DFT results

Q: What does PBEsol give for Ga at the Li position in LiZn<sub>3</sub> (P6<sub>3</sub>/mmc) (1 in 6) (remark: doubtful)?
A: The energy of substitution is 0.7 eV.

Q: What does PBEsol give for O substituting for N (site 2 of 2) in δ-MoN (P63mc) (1 in 16)?
A: The energy of substitution is -1.0 eV.

Q: What does rev-vdW-DF2 give for Bi substituting for Zr in ZrPtS4 (P3m1) (1 in 4) (remark: doubtful: it includes the strain energy of another functional's geometry)?
A: The energy of substitution is 5.0 eV.

Q: What does LDA give for N at the C position (site 2 of 2) in 4H-SiC (under -1% of biaxial strain in the (0001) plane, 1 in 16) (remark: doubtful: it includes the strain energy of another functional's geometry)?
A: The energy of substitution is -1.0 eV.

Task: estimate the PBE result for Y at the Lu position in LuCoMnSi<sub>2</sub> (I-4m2) (1 in 5).
Answer: energy of substitution -0.1 eV

Task: estimate the PBEsol result for Sc substituting for Ti (site 1 of 2) in BaSrTi2O6 (Cm) (1 in 6).
Answer: energy of substitution 1.5 eV

Q: What does WC give for Au at the Mg position (site 1 of 2) in CaMg<sub>3</sub>H<sub>8</sub> (Immm) (1 in 6) (remark: doubtful: it includes the strain energy of another functional's geometry)?
A: The energy of substitution is 2.5 eV.

Task: estimate the WC result for Sn at the As position (site 3 of 3) in In<sub>6</sub>PAs<sub>5</sub> (P2) (1 in 10) (remark: doubtful: it includes the strain energy of another functional's geometry).
Answer: energy of substitution 1.2 eV

Task: estimate the PET-OMAD-S (machine-learned potential) result for Cu at the Ag position in RuNi<sub>2</sub>AgAl<sub>4</sub> (P4/mmm) (1 in 4).
Answer: energy of substitution -0.6 eV

Q: What does MACE-MPA-0 (machine-learned potential) give for O at the N position in TiN (1 in 16)?
A: The energy of substitution is -1.7 eV.

Q: What does LDA give for Se substituting for S in MgSnSTe (R3m) (1 in 13)?
A: The energy of substitution is 0.3 eV.

Q: What does r2SCAN give for Ni substituting for Ir in Al2Ir (P4/mmm) (1 in 8)?
A: The energy of substitution is 1.1 eV.

Q: What does PET-OMat-S (machine-learned potential) give for Fe at the Mn position in AlB2-type MnB<sub>2</sub> (1 in 8)?
A: The energy of substitution is 0.7 eV.

Q: What does PET-OMat-S (machine-learned potential) give for Sn substituting for Al (site 3 of 3) in InAl3O6 (R3) (1 in 12)?
A: The energy of substitution is 5.5 eV.

Q: What does PBEsol give for Mo at the Nb position in Zr<sub>2</sub>NbC<sub>2</sub>N (P-3m1) (1 in 4)?
A: The energy of substitution is 1.3 eV.

Task: estimate the PBE result for Al at the Si position (site 2 of 2) in ordered Ge<sub>0.25</sub>Si<sub>0.75</sub>O<sub>2</sub> (Immm) (1 in 9).
Answer: energy of substitution 0.7 eV

Q: What does r2SCAN give for Ge substituting for Al (next to 10 Al and 2 Mo) in MoAl5 (C2/c) (1 in 30)?
A: The energy of substitution is 0.9 eV.

Task: estimate the SCAN result for Te at the As position (site 1 of 2) in Al<sub>3</sub>As<sub>2</sub>Sb (P3m1) (1 in 8) (remark: doubtful: it includes the strain energy of another functional's geometry).
Answer: energy of substitution 1.2 eV

Task: estimate the MACE-MPA-0 (machine-learned potential) result for In at the Li position in LiFe<sub>2</sub>ZnAs<sub>2</sub> (P4mm) (1 in 4).
Answer: energy of substitution 1.4 eV

Q: What does PBEsol give for Si substituting for Pb in Au2PbP2 (Cmcm) (1 in 6)?
A: The energy of substitution is 1.1 eV.

Q: What does SevenNet-l3i5 (machine-learned potential) give for Zn at the Al position in Ga<sub>2</sub>AlSb<sub>3</sub> (P3m1) (1 in 4)?
A: The energy of substitution is 0.1 eV.

Task: estimate the PBE+D4 result for S at the P position in K<sub>4</sub>PCl (R-3m) (1 in 4) (remark: doubtful: it includes the strain energy of another functional's geometry).
Answer: energy of substitution -2.4 eV

Q: What does vdW-DF-cx give for Zr at the Hf position in C15 HfZn<sub>2</sub> (Fd-3m) (1 in 8) (remark: doubtful: it includes the strain energy of another functional's geometry)?
A: The energy of substitution is -0.2 eV.

Q: What does r2SCAN+rVV10 give for Hg at the In position in ordered In<sub>0.25</sub>Ga<sub>0.75</sub>As (Amm2) (1 in 4)?
A: The energy of substitution is 1.5 eV.